Simulation summary

(11-20)-oriented rhombohedral Ga1 Ru2 Sc4 Zn1 surface (No. 166), d_slab = 11.4 Å by rev-vdW-DF2 -> work function 4.0 eV
(001)-oriented tetragonal Ti1 W2 surface (No. 139), d_slab = 14.2 Å by WC -> work function 4.2 eV
(110)-oriented cubic Ge1 Hf1 Ni1 surface (No. 216), d_slab = 6.1 Å by r²SCAN+rVV10 -> work function 4.3 eV
Sr2Sn2Bi, (110) film, about 9 Å thick (on the ordered crystal's own axes) by HSE06 -> work function 3.2 eV
(11-20)-oriented trigonal Cr2 Mn1 surface (No. 164), d_slab = 9.8 Å by r²SCAN+rVV10 -> work function 5.1 eV
TiZnBi, (001) film, about 14 Å thick ({001} on the underlying tetragonal axes) by PBEsol -> work function 4.2 eV
hafnium monosilicide, thin film exposing the (001) face, t ≈ 8 Å, outermost Hf atoms replaced with Pt by PBEsol -> work function 4.9 eV
Y2ScZn (P4mm), (110) surface, 12.1 Å film by HISS -> work function 3.1 eV
iron, thin film exposing the (0001) face, t ≈ 8 Å, outermost Fe atoms replaced with Ag by PBEsol -> work function 4.9 eV
(010)-oriented monoclinic Hf3 Ni2 Si4 surface (No. 12), d_slab = 7.8 Å by r2SCAN -> work function 4.5 eV
(100)-oriented orthorhombic Hf1 Sb1 Te1 surface (No. 71), d_slab = 5.8 Å by AM05 (remark: doubtful) -> work function 3.8 eV
(110)-oriented orthorhombic Ca1 La2 Pd1 Pt2 Sn3 surface (No. 38), d_slab = 7.9 Å by r²SCAN+SOC -> work function 3.0 eV